First-principles data

optB88-vdW//rev-vdW-DF2 run on atomic H adsorbed on Ir(211) precovered with 2.2 (MeCp) per nm², 1.82 nm² cell (remark: the same calculation in rev-vdW-DF2 missed its lab check on clean surfaces) finished: E_f [reference species: H2(g)] = -0.61 eV